First-principles data

Q: What does r2SCAN shifted to the HSE06 gap give for Na3UNp2N6 (C2/m, monoclinic)?
A: The n_b(589 nm) is 2.09, the principal refractive index at 589 nm (axis inclined 35° to c) is 2.25 and the refractive index at 589 nm in a direction 14° from the a axis is 2.43.

Task: estimate the r2SCAN+rVV10 shifted to the HSE06 gap result for Zn2PtBr8 (C2/m, monoclinic).
Answer: refractive index at 589 nm in a direction 28° from the a axis 2.66, n_b(589 nm) 2.90 and principal refractive index at 589 nm (axis inclined 29° to c) 3.25

Task: estimate the r2SCAN+rVV10 shifted to the HSE06 gap result for Rb2ScPuTe4 (P2/m).
Answer: 589 nm index of refraction with vibration direction nearly normal to (001) 2.54, n_b(589 nm) 2.81 and refractive index at 589 nm in a direction 5° from the a axis 3.10

Q: What does r2SCAN+rVV10 shifted to the HSE06 gap give for C11H12O2S2 (P2_1, monoclinic)?
A: The principal refractive index at 589 nm (axis inclined 35° to c) is 1.66, the n_b(589 nm) is 1.89 and the refractive index at 589 nm in a direction 46° from the a axis is 2.14.

Task: estimate the r2SCAN+U shifted to the HSE06 gap result for MnCr2F8 (I-42m, tetragonal).
Answer: ordinary refractive index at 589 nm 1.66 and refractive index n_c at 589 nm 1.65

Q: What does r2SCAN shifted to the HSE06 gap give for Bi2CrO6 (Aea2, orthorhombic)?
A: The index of refraction for a-polarized light (589 nm) is 2.68, the n_b(589 nm) is 2.90 and the refractive index n_c at 589 nm is 2.69.

Q: What does r2SCAN shifted to the HSE06 gap give for Sr6Rh5O15 (R32, rhombohedral)?
A: The ordinary refractive index at 589 nm is 2.15 and the refractive index n_c at 589 nm is 3.21.

Q: What does r2SCAN shifted to the HSE06 gap give for Li7Nb8O24 (P1)?
A: The index of refraction at 589 nm along a principal axis tilted 55° from b is 2.23, the index of refraction at 589 nm along a principal axis tilted 35° from b is 2.31 and the principal refractive index at 589 nm (axis inclined 3° to c) is 2.32.

Task: estimate the r2SCAN shifted to the HSE06 gap result for Na2CaBiH (P4/mmm, tetragonal).
Answer: ordinary refractive index at 589 nm 3.92 and refractive index n_c at 589 nm 3.07

Task: estimate the r2SCAN+U shifted to the HSE06 gap result for CaMn4O8 (P-1, triclinic).
Answer: RI (λ = 589 nm, close to the ac-plane normal) 1.96, principal refractive index at 589 nm (axis inclined 48° to c) 2.29 and refractive index at 589 nm in a direction 20° from the a axis 2.42

Q: What does r2SCAN shifted to the HSE06 gap give for Li5Pt2H9 (I4/mcm, tetragonal)?
A: The ordinary refractive index at 589 nm is 2.47 and the refractive index n_c at 589 nm is 2.25.

Task: estimate the r2SCAN+rVV10 shifted to the HSE06 gap result for PuO2(SeO3) (P21/m).
Answer: refractive index at 589 nm in a direction 38° from the a axis 2.02, principal refractive index at 589 nm (axis inclined 36° to c) 2.07 and n_b(589 nm) 2.08

Q: What does r2SCAN shifted to the HSE06 gap give for Ba4ZrO6 (R-3c, rhombohedral)?
A: The ordinary refractive index at 589 nm is 2.00 and the refractive index n_c at 589 nm is 2.04.

Q: What does r2SCAN shifted to the HSE06 gap give for CaY2F8 (Fmm2)?
A: The index of refraction for a-polarized light (589 nm) is 1.48, the n_b(589 nm) is 1.49 and the refractive index n_c at 589 nm is 1.48.

Task: estimate the r2SCAN shifted to the HSE06 gap + spin-orbit coupling result for RbNaAt2 (R-3m).
Answer: ordinary refractive index at 589 nm 2.01 and refractive index n_c at 589 nm 2.02

Q: What does r2SCAN+rVV10 shifted to the HSE06 gap give for Mg(N3)2·6H2O (Fmmm, orthorhombic)?
A: The index of refraction for a-polarized light (589 nm) is 1.42, the n_b(589 nm) is 1.66 and the refractive index n_c at 589 nm is 1.83.

Q: What does r2SCAN shifted to the HSE06 gap give for RbZn2In2F7 (R32, rhombohedral)?
A: The ordinary refractive index at 589 nm is 2.00 and the refractive index n_c at 589 nm is 1.69.

Task: estimate the r2SCAN shifted to the HSE06 gap result for BiGaO3 (Pmc2_1, orthorhombic).
Answer: index of refraction for a-polarized light (589 nm) 2.38, n_b(589 nm) 2.28 and refractive index n_c at 589 nm 2.24

Q: What does r2SCAN+rVV10 shifted to the HSE06 gap give for AlCl5 (Cm)?
A: The refractive index at 589 nm in a direction 8° from the a axis is 1.61, the n_b(589 nm) is 1.65 and the 589 nm index of refraction with vibration direction nearly normal to (001) is 1.87.

Task: estimate the r2SCAN shifted to the HSE06 gap result for Bi6MgO4(PO4)4 (P-1).
Answer: refractive index at 589 nm in a direction 31° from the a axis 2.03, index of refraction at 589 nm along a principal axis tilted 49° from b 2.08 and principal refractive index at 589 nm (axis inclined 19° to c) 2.09

Task: estimate the r2SCAN+rVV10 shifted to the HSE06 gap result for PtSeS (C2/m, monoclinic).
Answer: refractive index along a* (λ = 589 nm) 4.06, n_b(589 nm) 5.21 and refractive index n_c at 589 nm 5.37

Task: estimate the r2SCAN+rVV10 shifted to the HSE06 gap result for AgReCl4 (P-1, triclinic).
Answer: 589 nm index of refraction with vibration direction nearly normal to (001) 2.19, refractive index at 589 nm in a direction 12° from the a axis 2.52 and index of refraction at 589 nm along a principal axis tilted 17° from b 2.55

Task: estimate the r2SCAN+rVV10 shifted to the HSE06 gap result for Cs5Ga3Se7 (C2/m, monoclinic).
Answer: principal refractive index at 589 nm (axis inclined 40° to c) 2.12, n_b(589 nm) 2.13 and refractive index at 589 nm in a direction 22° from the a axis 2.23

Q: What does r2SCAN shifted to the HSE06 gap give for BaGd2PdO5 (P4/mbm, tetragonal)?
A: The ordinary refractive index at 589 nm is 2.21 and the refractive index n_c at 589 nm is 2.29.